Crystal	Symmetry	System	Theory	Remark	Result
CHOH* → COH* + H* on Hf/N-terminated HfN(100)	-	-	optB88-vdW//rev-vdW-DF2	the same calculation in rev-vdW-DF2 missed its lab check	activation energy (Ea) relative to the adsorbed reactant state 1.28 eV
GaF3(01-12) slab at its fivefold-coordinated site	-	reaction Ga* + 3 F* + 3 iPrOH(g) → Ga vacancy + Ga(OiPr)3(g) + 3 HF(g) at a top Ga atom (originally bonded to 5 F), surface area of 2.01 nm² per cell	HSE06-D3(BJ)//r²SCAN+rVV10	r2SCAN+rVV10 missed its lab check on which materials etch	ΔE_overall per atom removed 4.87 eV
isolated slab with 6 metal-atom layers built from bulk P21/c Hf0.5Zr0.5O2 in the (001) orientation	-	Hf and Zr alternating by plane, 2×1 in-plane cell, bare surfaces, substitutional Nd on Hf (2) and O vacancies (1) per 53 Å² cell, dopants in the outermost cation layer at the face with the lower undoped vacuum level	one-shot HSE06 on r²SCAN+rVV10 orbitals and geometries	not checked against measurements; includes a lasting rearrangement of the host; the k-mesh can miss a band edge; 4f levels left out	ionisation potential at the surface with the higher vacuum level before doping 8.86 eV; ionisation potential at the surface with the lower vacuum level before doping 6.95 eV; electron affinity at the face with the higher vacuum level before doping 3.56 eV; electron affinity at the face with the lower vacuum level before doping 1.65 eV; calculated energy gap (counting any surface states) 5.30 eV
metathesis reaction WH2(O)Cl2 + SiH4 → WH3(O)Cl + SiH3Cl in the gas phase	-	-	transition-state theory with Eckart tunneling on PW6B95-D3(BJ)//ωB97X-D3(BJ) (ωB97X-V for some structures)	not checked against measurements	log₁₀ of the second-order rate constant (cm³ molecule⁻¹ s⁻¹) in the infinite-pressure limit at 100 °C -23.8; log₁₀ of the second-order rate constant (cm³ molecule⁻¹ s⁻¹) in the infinite-pressure limit at 200 °C -21.6; log₁₀ of the second-order rate constant (cm³ molecule⁻¹ s⁻¹) in the infinite-pressure limit at 300 °C -20.2; log₁₀ of the second-order rate constant (cm³ molecule⁻¹ s⁻¹) in the infinite-pressure limit at 400 °C -19.2
AlN	-	Zn_Al-Li_Al associate, charge -1, spin 1, about Cs symmetry, nucleus: N with 3 Al at 1.90 to 1.91 Å and 1 Li at 2.23 Å, with the most spin	hybrid DFT (HSE06)	-	¹⁴N A-tensor eigenvalue of smallest magnitude -7.53 MHz; ¹⁴N A-tensor eigenvalue of intermediate magnitude -7.63 MHz; principal ¹⁴N hyperfine coupling constant of largest magnitude 45.8 MHz; core-polarization correction to the ¹⁴N Fermi-contact hyperfine coupling -17.5 MHz
borophosphosilicate glass (BPSG) with 3 B and 2 P atoms per 14 Si atoms (Si28B6P4O75 cell)	-	reaction P=O + HCl → P(Cl)-OH of one molecule with one P=O bond, reaction at one representative 1.45 Å bond, the attacked phosphorus lying 1.45, 1.57, 1.57 and 1.58 Å from its four bonded O atoms, the double-bonded oxygen joined to 1 P	PBE0-D3(BJ) on r²SCAN+rVV10 geometries	the glass is a bond-switching model	calculated Eg (Γ point, unreacted cell without the molecule) 7.73 eV; calculated HOMO–LUMO gap of the reactant-complex cell at Γ 7.57 eV; calculated gamma-point energy gap of the simulation cell at the TS geometry 7.16 eV; calculated Eg(Γ) of the product cell 7.21 eV
diffusion of the pair of substitutional P and a vacancy on Si sites along the (114)[1-10] symmetric tilt grain boundary in C11b MoSi2	-	-	RPBE	not checked against measurements	barrier height for diffusive migration along [1-10] 1.59 eV; barrier height for diffusive migration along [22-1] 2.62 eV; lowest activation energy for migration along the boundary minus that in the bulk 0.82 eV; migration barrier in the easiest direction minus the bulk's, plus the segregation energy -1.09 eV
second intermediate in Ge–O bond cleavage of Ge(OH)3-OGe(OH)3 (GeO2 cluster model) by HF in water	-	1 further explicit water, etchant at 1 mol/L, associative path; at this point: adduct	B3LYP-D4/C-PCM	-	length of the Ge–O bond to the leaving group 1.789 Å; Ge–F bond distance (new bond) 1.829 Å; angle of the new bond relative to the bond to the leaving group 93 degrees
monoclinic HfO2	-	point defect Cd_Hf, q = 0	DFT (r2SCAN)	-	mean QTAIM charge q(Hf) of 4 atoms 3.5 Å from the centre of the defect 2.65 e; mean QTAIM charge q(O) of 2 atoms 3.6 Å from the centre of the defect -1.29 e; Bader charge of one Hf atom 3.9 Å from the defect center 2.63 e; Bader charge of one O atom 4.5 Å from the defect center -0.74 e; Bader charge of one Hf atom 5.4 Å from the defect center 2.65 e
(OH + H)/Si(100)-(2×1) at one pair per dimer with all OH along the same edge of the row	-	reaction O-H* + ZrCp(NMe2)3 → O-Zr(C5H5)(NMe2)2* + HNMe2 (first ligand exchange), in-plane supercell area of 1.18 nm²	rev-vdW-DF2//r²SCAN+rVV10	r2SCAN+rVV10 missed its lab check on barriers; a barrierless path may exist; the saddle may be that of another motion	Ea, measured from an intermediate 0.08 eV; transition-state energy relative to the separated reactants -1.04 eV; back-reaction barrier from the surface-bound products 0.65 eV; overall activation energy (maximum energy increase from any state to any later state, including desorption) 0.23 eV
N on O's site near the interface of amorphous HfO2 on amorphous InGaZn4O7	-	2.9 Å into the amorphous InGaZn4O7 from interface 2, at a site bonded to 1 Ga + 3 Zn	hybrid DFT (HSE06)	one site in one model; its depth differs with its charge	net spin magnetic moment in charge state +5 0.00 μ_B; nearest-neighbour distance of the N atom (N–O), q = +5 1.220 Å; IAO partial charge on N (charge state +5) 0.31 e
rutile TiO2	#136	point defect Pd_Ti, charge +1, spin 1/2, about C1 symmetry, nucleus: Ti with 6 O at 1.89 to 2.04 Å, 4.57 Å from the atom with the most spin	PBEsol on HSE06 geometries	a lower, rearranged state exists	N↑ − N↓ in the atom's Voronoi cell -0.002 electrons
single Hf atom on S-deficient freestanding monolayer 1T-HfS2, with a closest pair of S atoms removed from the top and bottom surfaces	-	transition state for permeation through the layer	r²SCAN+rVV10	the spin state depends on the k-mesh	Hirshfeld moment on Hf 0.42 μ_B; total magnetic moment 0.0 μ_B
amorphous oxide of Ga and Zn in the atomic ratio 1:2	-	Ga atom (bonded to 4 O at 1.79 to 1.99 Å), quenched structure 6, no defects	LAK on r²SCAN geometries	such values missed their lab check; a learned potential made the glass	gallium-71 quadrupolar coupling C_Q 28.5 MHz
α-cristobalite SiO2(101) with 4.9 single silanols per nm²	-	reaction Mg-O-H* + SiMe3(NMe2) → Mg-O-SiMe3* + HNMe2 (next cycle's ligand exchange; following O-H* + MgCp2 → O-Mg(C5H5)* + CpH and then O-Mg(C5H5)* + H2O → O-Mg(OH)* + CpH; the grafted Mg is bonded to two O and one OH of the surface), 1.63 nm² cell	HSE06-D3(BJ)//r²SCAN+rVV10	the reference surface relaxed to a lower form; the starting fragment isn't quite the equation's	calculated band gap of the thin slab before the reaction step (surface states included) 6.62 eV; highest occupied level of the slab relative to the vacuum level before the reaction -7.90 eV; slab LUMO energy relative to vacuum before the reaction step -1.29 eV
amorphous Ga-Zn oxide (Ga:Zn = 1:5)	-	Ga atom (bonded to 4 O; 3.70 Å from the defect) at interstitial H (charge -1; as H on metal; nearest metals Zn at 1.6 Å, Zn at 1.7 Å, Zn at 2.5 Å, Zn at 3.0 Å and Ga at 3.0 Å)	DFT (r2SCAN)	not checked against measurements; a learned potential made the glass; usually not the lowest form at this charge; includes a lasting rearrangement of the glass; without the cell's charged background, about 0.2 eV higher per unit of positive charge; with the core hole its sign may differ	Ga 1s XPS binding energy shift (initial-state approximation) referenced to the mean of all Ga sites in the defect-free film -0.13 eV; initial-state ΔBE(Ga 1s) vs. the same atom without the defect 0.09 eV
PdSi	#62	freestanding nanowire (growth direction [100], diameter 0.97 nm), periodic Pd14Si14 cell of 28 atoms, current parallel to the wire, at 300 K	DFT (r2SCAN)	not checked against measurements; partly reconstructed from the ideal cut	G_ball 3.07 G₀; ballistic conductance normalised to cross-sectional area 0.321 ×10¹⁵ S/m²; area-normalized ballistic conductance relative to bulk 0.530; conductivity ratio σ/σ_bulk assuming equal, constant relaxation times 0.374
amorphous Ga-Zn oxide (Ga:Zn = 5:1)	-	O atom (bonded to 3 Ga; 3.65 Å from the defect) at an O vacancy holding two H (charge +2; as one H on metal and a hydroxyl; the missing O was bonded to 3 Ga; nearest metals Ga at 1.6 Å, Ga at 2.6 Å, Ga at 3.0 Å, Ga at 3.3 Å and Ga at 3.3 Å)	HSE06 on r²SCAN geometries	such values missed their lab check; a learned potential made the glass	C_Q(¹⁷O) 5.27 MHz
hydroxylated (-111) surface of monoclinic ZrO2 with 4.5 bridging OH groups per nm²	-	O atom (bonded to C, and to Zr of the surface) of intact adsorbed tBuCOOH, at a coverage of 0.75/nm²	r²SCAN ΔSCF on r²SCAN+rVV10 geometries	not checked against measurements; at best metastable, as a reacted form is lower	core-level O 1s binding-energy shift (relative to O bonded to C in gaseous tBuCOOH) -0.69 eV; initial-state part of the O 1s shift (relative to O bonded to C in gaseous tBuCOOH) 0.77 eV; final-state (screening) part of the O 1s shift (relative to O bonded to C in gaseous tBuCOOH) -1.46 eV
decomposition of SiH3Cl* to SiH2Cl* + H* over silicon-terminated TaSi2(10-12) with preadsorbed bromine (7.9 atoms/nm²)	-	in-plane cell area 1.53 nm²	RPBE//rev-vdW-DF2	the layer has a lower arrangement that the search missed; the surface itself rearranges; may include a further rebuilding of the surface; it binds differently on the clean surface	transition-state energy relative to that on the clean surface, both referenced to the gas phase 2.11 eV
shorted capacitor of wurtzite Al0.67Sc0.33N (0001) on Al(111) and under Ru(0001)	-	8 cation planes thick, ordered alloy with zigzag chains of the rarer cation, fcc Al and hcp Ru strained to fit the film, abrupt single-domain model, polarized away from the top interface	LDA on r²SCAN+rVV10 geometries	the same calculation in HSE06 missed its lab check	electron barrier Φe at the interface with negative bound polarization charge 1.02 eV; electron barrier Φe at the interface with positive bound polarization charge 0.69 eV; φBp at the interface where P points from the electrode into the film 1.65 eV; EF − EV at the interface that the polarisation points towards 1.98 eV
reaction Ru(cyclo[CCHCHCHCHCH])(chd)* → Ru(chd)* + cyclo[CCHCHCHCHCH]* on Ru(0001) precovered with 7.5 CO per nm²	-	1.59 nm² cell, chd: 1,3-cyclohexadiene	harmonic transition-state theory on RPBE//rev-vdW-DF2	an adsorbate's ring lies on the surface, and has nearly left its metal	base-10 logarithm of the forward reaction rate constant in s⁻¹ at 200 °C 3.0; base-10 logarithm of the forward reaction rate constant in s⁻¹ at 300 °C 4.7; base-10 logarithm of the forward reaction rate constant in s⁻¹ at 400 °C 5.9
gas-phase formation of ZrF2I2 and HF from ZrF3I and HI by protonolysis	-	-	PBE0-D3(BJ)//ωB97X-D3(BJ)	the same calculation in ωB97M-V missed its lab check on activation energies; the saddle lies below the separated products	enthalpy of activation at 298 K (singlet pathway, from separated reactants) 25.3 kJ/mol
gaseous Ru(dmbd)(CO)	-	name: carbonyl(2,3-dimethylbutadiene)ruthenium	binary-encounter-Bethe (BEB) theory on G0W0 levels//ωB97X-D3(BJ)	not checked against measurements	total electron impact ionisation cross-section at 8 eV 0.143 Å²; total electron impact ionisation cross-section at 10 eV 1.34 Å²; total electron impact ionisation cross-section at 12 eV 2.91 Å²; total electron impact ionisation cross-section at 15 eV 5.74 Å²; total electron impact ionisation cross-section at 20 eV 11.6 Å²; total electron impact ionisation cross-section at 30 eV 19.6 Å²
the reaction CH3F* → CH3* + F* on Co(0001)	-	-	rev-vdW-DF2	this method missed its lab check; the barrier may be too low, as DFT didn't follow the whole path	activation energy (Ea) relative to the adsorbed reactant state 1.07 eV; ETS relative to the gas-phase reactant 0.85 eV
amorphous oxide of In and Zn in the atomic ratio 1:2	-	Zn atom (neighbours O at 1.94, 1.98 and 1.99 Å; H at 1.67 Å; nearest metal Zn at 2.98 Å; 1.67 Å from the defect) at an O vacancy holding one H (charge -1; as H on metal; the missing O was bonded to 3 In and 1 Zn; nearest metals In at 2.2 Å, In at 2.2 Å, Zn at 2.3 Å, In at 2.3 Å and In at 3.1 Å)	r²SCAN ΔSCF	not checked against measurements; a learned potential made the glass; it may ionize in a larger cell; metals trap two of the electrons, and in HSE06 such forms are almost never as stable as charge +1; without the cell's charged background, about 0.2 eV higher per unit of positive charge	ΔEB(Zn 2p) with respect to the pristine-film Zn average 0.00 eV
GaN	-	Cd_Ga-As_N associate, charge 0, spin 1/2, about Cs symmetry, nucleus: N with 4 Ga at 1.94 to 1.96 Å, 3.2 Å from the atom with the most spin, mean of 2 alike	DD-PBE0 on HSE06 geometries	-	¹⁴N Fermi contact hyperfine constant 7.71 MHz; ¹⁴N anisotropic hyperfine constant b (A∥ = a + 2b) 2.39 MHz; e²Qq/h (¹⁴N) 0.47 MHz; N↑ − N↓ in the atom's Voronoi cell 0.047 electrons
non-crystalline SiOₓ of composition x = 1.75 (Si40O70 cell)	-	one NH3 molecule, at one cell's bottleneck, in a ring of 8 Si and 7 O atoms, centred 2.39 Å from the nearest atom of the undisturbed glass, closest contact H to O 1.98 Å	transition-state theory on r²SCAN+rVV10	not checked against measurements; the glass is a bond-switching model; may hold only below about 10^3 Pa; uncertain by an order of magnitude or more; a real film may be far more permeable	log10 of that cell's dilute-gas permeability in mol/(m s Pa) at 25 °C -20.5
cubic BN	-	Mg_B-Be_B associate, most stable configuration of each charge state	DD-r²SCAN	not checked against measurements	defect relaxation volume for q = 0 12.2 Å3; min. slope of formation energy vs. (001) biaxial tensile strain across orientational variants of the defect, charge 0 -543 meV/%; maximum dE_f/dε over defect orientations for biaxial tensile strain in the (001) plane, charge state 0 -424 meV/%; strain sensitivity of the defect formation energy under [110] uniaxial tensile stress, signed minimum over orientations (q = 0) -282 meV/%; strain sensitivity of the defect formation energy under [110] uniaxial tensile stress, signed maximum over orientations (q = 0) -173 meV/%
(In, P) co-doped anatase TiO2 (1 In_Ti + 1 P_Ti in 16 f.u.)	-	stress-free Pm cell, most stable ordering found, in the frame of the ideal anatase cell with a ≤ b	DFT (PBEsol)	not checked against measurements; includes local shifts around the defects	polar displacement parallel to a averaged over titanium sites 0.000 Å; average polar displacement of Ti along b 0.012 Å; average polar shift of Ti in the c direction 0.007 Å
WSi2	#139	Cl diffusing interstitially, along [001], the slowest diffusion direction	RPBE + harmonic transition-state theory on rescaled r²SCAN geometries and vibrations	not checked against measurements; most of the impurity would be trapped at vacancies, so a measured diffusivity would be lower	log₁₀ D (D in m²/s) at 100 °C -30.0; log₁₀ D (D in m²/s) at 400 °C -19.0; log₁₀ D (D in m²/s) at 800 °C -13.9; apparent activation energy of the diffusion coefficient at 400 °C 1.83 eV; log₁₀[D₀/(m² s⁻¹)] at 400 °C -5.3
clean W(100)	-	one impact of a neutral 25 eV He atom, perpendicular impact on a slab at 0 K, lateral offsets of 0.90 Å from an uppermost W and 1.31 Å from W lying 1.5 Å below the top, depth positive below the highest host atom	r²SCAN molecular dynamics	one trajectory, not a mean	kinetic energy of the substrate at t = 0.4 fs 0.00 eV; kinetic energy of the substrate at t = 2.2 fs 0.00 eV; kinetic energy of the substrate at t = 4.1 fs 0.00 eV; kinetic energy of the substrate at t = 6 fs 0.00 eV; kinetic energy of the substrate at t = 8.1 fs 0.03 eV; kinetic energy of the substrate at t = 10.5 fs 0.45 eV